Q: What does HLE17 give for BaRa2Al3Si3H3 (R3) (remark: doubtful)?
A: The hole conductivity effective mass (directional harmonic mean) is 0.761 m0.

Task: estimate the r2SCAN result for NaAg2AsO4 (I-42m) (remark: doubtful).
Answer: hole conductivity effective mass (directional harmonic mean) 3.304 m0

Q: What does r2SCAN give for CsRbInBr5 (Pmmm) (remark: doubtful)?
A: The hole conductivity effective mass (directional harmonic mean) is 1.211 m0.

Task: estimate the r2SCAN result for Ag4Hg2SiGeS2Te6 (Cm).
Answer: hole conductivity effective mass (directional harmonic mean) 0.181 m0 and ΔH_mix relative to Ag2HgGeSTe3 (Cm) and Ag2HgSiSTe3 (Cm) 0.200 meV atom⁻¹

Task: estimate the r2SCAN+SOC result for CsZnAs (P-6m2).
Answer: hole conductivity effective mass (directional harmonic mean) 0.178 m0

Task: estimate the PBEsol result for La3MnInS7 (P63) (remark: not the ground state).
Answer: hole conductivity effective mass (directional harmonic mean) 2.409 m0, arithmetic mean of the Voigt and Reuss shear moduli 26.03 GPa, polycrystalline Young's modulus (Hill) 67.29 GPa, stiffness matrix element C11 100.4 GPa, stiffness matrix element C12 32.27 GPa and stiffness matrix element C13 43.54 GPa

Q: What does PBEsol give for CsTiO6I (C2) (remark: doubtful)?
A: The hole conductivity effective mass (directional harmonic mean) is 1.794 m0.

Q: What does rVV10 give for a sheet of Bi2Te3 (R3m) (2 layers)?
A: The hole conductivity effective mass (directional harmonic mean) is 0.283 m0.

Q: What does r2SCAN give for an isolated sheet of HfZrTi2S8 (C2/m) (N = 2 layers)?
A: The hole conductivity effective mass (directional harmonic mean) is 0.220 m0.

Q: What does r2SCAN-L give for KRb2Ag3O6 (P2/m) (remark: doubtful)?
A: The hole conductivity effective mass (directional harmonic mean) is 1.772 m0.

Q: What does PBEsol give for Nb4Fe2NiPtSn4 (I-4)?
A: The hole conductivity effective mass (directional harmonic mean) is 1.120 m0, the arithmetic mean of the Voigt and Reuss shear moduli is 74.14 GPa, the polycrystalline Young's modulus (Hill) is 194.2 GPa, the frequency of the highest optical mode at Γ in the computed cell is 281.5 1/cm, the ΔH_mix relative to Nb2FePtSn2 (I-42d) and Nb2FeNiSn2 (I-42d) is 6.130 meV atom⁻¹ and the polycrystalline Poisson's ratio ν (Hill average) is 0.309.

Q: What does rVV10 give for an isolated sheet of TiP2O6F2 (P-3m1) (1 layer thick)?
A: The hole conductivity effective mass (directional harmonic mean) is 1.341 m0.

Q: What does PBEsol give for MgZn2P2 (C2/m)?
A: The hole conductivity effective mass (directional harmonic mean) is 0.282 m0.

Q: What does LDA give for Cs3Tl2GaO6 (C2/m) (remark: doubtful)?
A: The hole conductivity effective mass (directional harmonic mean) is 1.631 m0.

Task: estimate the SOGGA result for YGaN2 (P3121).
Answer: hole conductivity effective mass (directional harmonic mean) 2.406 m0

Task: estimate the SOGGA result for Li4TeSeO8 (P2221) (remark: doubtful).
Answer: hole conductivity effective mass (directional harmonic mean) 3.537 m0

Task: estimate the TASK result for Sr2HfZrO6 (P4/m).
Answer: hole conductivity effective mass (directional harmonic mean) 1.278 m0 and median energy of optical transitions 10.75 eV

Task: estimate the rVV10 result for NbSe2Br2 (C2/m).
Answer: hole conductivity effective mass (directional harmonic mean) 1.544 m0

Task: estimate the PBEsol result for AlIn3S4 (Pm).
Answer: hole conductivity effective mass (directional harmonic mean) 0.421 m0, arithmetic mean of the Voigt and Reuss shear moduli 21.12 GPa, polycrystalline Young's modulus (Hill) 52.03 GPa, frequency of the highest optical mode at Γ in the computed cell 414.8 1/cm, polycrystalline Poisson's ratio ν (Hill average) 0.232 and polycrystalline longitudinal sound velocity 3.613 km/s

Q: What does revTPSS give for In3Ga3S2Te4 (Cm)?
A: The hole conductivity effective mass (directional harmonic mean) is 0.742 m0.

Task: estimate the rev-vdW-DF2 result for Pb2Sn2TeSe3 (Cm).
Answer: hole conductivity effective mass (directional harmonic mean) 0.170 m0

Q: What does WC give for AlGaS2Se (Cc) (remark: doubtful)?
A: The hole conductivity effective mass (directional harmonic mean) is 1.933 m0.

Task: estimate the N12 result for Bi3SbS6 (Cmc21).
Answer: hole conductivity effective mass (directional harmonic mean) 1.513 m0

Q: What does r2SCAN give for BaTl2W2O8 (R-3m)?
A: The hole conductivity effective mass (directional harmonic mean) is 1.241 m0.

Task: estimate the mTASK result for CsH2I (Pmmn) (remark: doubtful).
Answer: hole conductivity effective mass (directional harmonic mean) 2.544 m0

Task: estimate the PBEsol result for Nb2Co2SiGe (P-4m2) (remark: doubtful).
Answer: hole conductivity effective mass (directional harmonic mean) 0.557 m0

Q: What does PBEsol give for SrB2PbS6 (P-1) (remark: doubtful)?
A: The hole conductivity effective mass (directional harmonic mean) is 0.599 m0.

Task: estimate the HSE06+D3(BJ) result for Al2TeSeS3 (Cm).
Answer: hole conductivity effective mass (directional harmonic mean) 0.311 m0

Q: What does r2SCAN+rVV10 give for Li4Sr4Bi3Sb (I4mm)?
A: The hole conductivity effective mass (directional harmonic mean) is 0.229 m0.

Q: What does r2SCAN give for SrCaMo2O8 (I-4) (remark: doubtful)?
A: The hole conductivity effective mass (directional harmonic mean) is 2.340 m0.

Task: estimate the r2SCAN result for Be2SnSiSb3As (P1).
Answer: hole conductivity effective mass (directional harmonic mean) 0.160 m0, arithmetic mean of the Voigt and Reuss shear moduli 41.29 GPa, polycrystalline Young's modulus (Hill) 100.9 GPa, ΔH_mix relative to Be2SnSiAs4 (I-4) and Be2SnSiSb4 (I-4) 17.21 meV atom⁻¹, polycrystalline Poisson's ratio ν (Hill average) 0.222 and polycrystalline longitudinal sound velocity 4.787 km/s

Q: What does SG4 give for Sc2LiAgHf2Se8 (Imm2)?
A: The hole conductivity effective mass (directional harmonic mean) is 0.306 m0 and the ΔH_mix relative to ScLiHfSe4 (Imma) and ScAgHfSe4 (Imma) is 0.587 meV atom⁻¹.